DFT results

trigonal MgHgZnS3 (space group P3m1) was studied in mBJ, where its hole mass (harmonic mean over directions) equals 0.670 m_e.

Within TASK, hexagonal WTe2 (tungsten ditelluride) (space group P-6m2) ((0001) plane strained biaxially by -1.5%, remaining dimensions unchanged) is found to have a hole mass (harmonic mean over directions) of 0.600 m_e.

monoclinic Li3AsSSe3 (space group Cm) was studied in GGA-PBEsol, where its hole mass (harmonic mean over directions) equals 0.969 m_e.

triclinic CsB3S5 (space group P1) was studied in GGA-PBEsol, where its hole mass (harmonic mean over directions) equals 1.813 m_e.

trigonal LaLuO3 (lanthanum lutetium oxide) (space group P3m1) was studied in GGA-PBEsol, where its hole mass (harmonic mean over directions) equals 1.148 m_e.

Within SCAN, tetragonal Ba2SrHf3O9 (space group P4/mmm) (remark: doubtful) is found to have a hole mass (harmonic mean over directions) of 1.310 m_e.

orthorhombic Tl3AgH4 (space group Imm2) (cell parameters taken from Cs3AgH4) was studied in GGA-PBEsol, where its hole mass (harmonic mean over directions) equals 0.484 m_e.

tetragonal CuZrF6 (copper(II) hexafluorozirconate) (space group I4/m) was studied in r2SCAN+D3(BJ) (remark: doubtful), where its hole mass (harmonic mean over directions) equals 2.163 m_e.

Within HSE06 hybrid DFT, tetragonal Cs4RbAuO2S (space group P4/mmm) (remark: doubtful) is found to have a hole mass (harmonic mean over directions) of 1.746 m_e.

monoclinic C20H28Br2O4 (space group P21/c) (pressurized to 4 GPa) was studied in optB86b-vdW, where its hole mass (harmonic mean over directions) equals 3.170 m_e.

cubic SrNiYTaO6 (space group F-43m) was studied in SCAN, where its hole mass (harmonic mean over directions) equals 0.727 m_e and its largest spin moment on one atom equals 1.694 μB.

Within GGA-PBEsol, triclinic Au2AlGaSSe3 (space group P1) is found to have a hole mass (harmonic mean over directions) of 0.354 m_e, a shear modulus (Hill average) of 15.64 GPa, a Young's modulus (Hill average) of 39.90 GPa, a Poisson's ratio (Hill average) of 0.276 and a longitudinal speed of sound in a polycrystal of 2.694 km/s.

tetragonal Rb2LiAuH6 (space group I4/mmm) was studied in TASK, where its hole mass (harmonic mean over directions) equals 1.101 m_e.

monoclinic XeC2O4F2 (space group C2/m) (pressurized to 1.5 GPa) was studied in DFT-LDA (remark: doubtful), where its hole mass (harmonic mean over directions) equals 3.103 m_e.

LiAgC2 (space group P-6m2) (+3% biaxial strain in the (0001) plane, other dimensions held) was studied in r2SCAN meta-GGA, where its hole mass (harmonic mean over directions) equals 1.376 m_e, its energy relative to the unstrained cell equals 4.494 meV/atom and its mean in-plane stress, positive in tension equals 1.516 GPa.

Within MS1, rhombohedral RbIBr2 (rubidium dibromoiodide) (space group R-3m) (+2.4% [0001] uniaxial strain, lateral dimensions fixed) (remark: doubtful) is found to have a hole mass (harmonic mean over directions) of 2.595 m_e.

Within TPSS, orthorhombic SnGeO4 (space group Cmmm) is found to have a hole mass (harmonic mean over directions) of 1.369 m_e.

Within GGA-PBEsol, Rb2HgSnSe4 (space group I-42m) (on the lattice of K2HgSnSe4) is found to have a hole mass (harmonic mean over directions) of 0.589 m_e, a shear modulus (Hill average) of 14.57 GPa, a Young's modulus (Hill average) of 37.52 GPa, an elastic constant C11 of 49.76 GPa and an elastic constant C12 of 17.43 GPa.

rhombohedral Cd3Mg2Te5 (space group R3m) (+1.6% biaxial strain parallel to (0001)) was studied in LAK, where its hole mass (harmonic mean over directions) equals 0.340 m_e.

Within GGA-PBEsol, O3-lithium chromium oxide (remark: not the ground state; doubtful) is found to have a hole mass (harmonic mean over directions) of 3.595 m_e.

orthorhombic Ga2BPAs2 (space group Imm2) ((001) plane strained biaxially by +3%, remaining dimensions unchanged) was studied in TASK, where its hole mass (harmonic mean over directions) equals 0.184 m_e.

cubic Pb2NbIrO6 (space group Fm-3m) (cell parameters taken from Ba2NbIrO6) was studied in HLE17 (remark: doubtful), where its hole mass (harmonic mean over directions) equals 2.081 m_e.

Within r2SCAN meta-GGA, monoclinic TlRbLi2TeSe (space group Pm) (+1.5% biaxial strain parallel to (001)) (remark: doubtful) is found to have a hole mass (harmonic mean over directions) of 0.524 m_e.

Within r2SCAN+D3(BJ), monoclinic C16H28CuN2O2 (space group C2/c) ((100) plane strained biaxially by -2.25%, remaining dimensions unchanged) (remark: doubtful) is found to have a hole mass (harmonic mean over directions) of 5.585 m_e.

tetragonal Hf3ZrO8 (space group P-4m2) (-2% biaxial strain parallel to (001)) was studied in GGA-PBEsol, where its hole mass (harmonic mean over directions) equals 1.142 m_e, its energy relative to the unstrained cell equals 17.60 meV/atom and its mean in-plane stress, positive in tension equals -12.90 GPa.

AcCd2BiO6 (space group R3) (-2.4% biaxial strain in the (0001) plane) was studied in mBJ, where its hole mass (harmonic mean over directions) equals 3.175 m_e.

In experiments on ZnTe (F-43m), the shear modulus is 23.5 GPa and the Young's modulus is 61.3 GPa (bulk sample, nanoindentation). In experiments on ZnTe (phase not stated), the hole mass is 0.6 m_e (300 K, zincblende and wurtzite not distinguished). trigonal ZnTe (zinc telluride) (space group P-3m1) was studied in rev-vdW-DF2, where its hole mass (harmonic mean over directions) equals 0.273 m_e, its shear modulus (Hill average) equals 13.41 GPa, its Young's modulus (Hill average) equals 33.99 GPa, its elastic constant C11 equals 70.70 GPa and its elastic constant C12 equals 22.46 GPa.

Within r2SCAN+D3(BJ), triclinic C14H16Cl2N2O6 (space group P-1) (+1.2% biaxial strain parallel to (100)) (remark: doubtful) is found to have a hole mass (harmonic mean over directions) of 4.458 m_e.

trigonal BaZnO2 (barium zincate) (space group P3121) (-2.4% biaxial strain parallel to (10-10)) was studied in r2SCAN meta-GGA, where its hole mass (harmonic mean over directions) equals 2.323 m_e, its energy relative to the unstrained cell equals 8.203 meV/atom and its mean in-plane stress, positive in tension equals -3.132 GPa.

Within r2SCAN meta-GGA, GaTaO4 (space group Cmmm) is found to have a hole mass (harmonic mean over directions) of 1.745 m_e, a shear modulus (Hill average) of 110.4 GPa, a Young's modulus (Hill average) of 283.6 GPa, a Poisson's ratio (Hill average) of 0.284 and a longitudinal speed of sound in a polycrystal of 6.762 km/s.

tetragonal Tl4O5Te (space group I4/m) was studied in GGA-PBEsol, where its hole mass (harmonic mean over directions) equals 0.862 m_e.

Within r2SCAN meta-GGA, monoclinic Ag3PTe2S2 (space group Pc) is found to have a hole mass (harmonic mean over directions) of 0.678 m_e.